Calculated properties

the aqueous oxidation of the Ge-Si bond of Ge(SiH3)3-SiH3 (a cluster model of SiGe) by H2O2 with HCl, 3 further explicit waters, etchant at 1 mol/L, its parts already together, one-step oxidation
functional: r²SCAN-D4/SMD//B3LYP-D4
remark: this method missed its lab check; the change with temperature is unreliable; ωB97M-V's barriers for Ge and SiGe are far above those from measured etch rates
log10(k_Eyring/s⁻¹) per bond at 80 °C with 1 mol/L pre-associated etchant: -1.4